Calculated properties

a-Al2O3 (7.2 F/nm²), surface Al atom (bonded to F and 4 O, and to S of the adsorbate; 1.7 Å below the adsorbate-free surface's top heavy atom) beside intact adsorbed EtSH, θ = 0.90 nm⁻²
functional: r2SCAN ΔSCF on r2SCAN+rVV10 geometries
remark: its lab check passed, but had no case like this; one small patch, and a learned potential made the glass; the surface is metastable, as it has a lower form; its calibration, in a metal, may not carry over; a bond of the surface opens
Al 2p3/2 XPS binding energy referred to the vacuum level of the surface before adsorption and calibrated to a single measured peak: 81.58 eV